When GaBP2 in R3m is calculated with PET-OMAD-S (machine-learned potential), the E_f is -0.2 eV per atom.

We ran DFT (PBEsol) on ClNi in No. 225 and found that its E_f is 0.0 eV per atom.

When AlNSc₃ in No. 221 is calculated with DFT-LDA, the E_f is -1.3 eV per atom.

When AlAs₂Ga in No. 166 is calculated with DFT (PBEsol), the E_f is -0.1 eV per atom.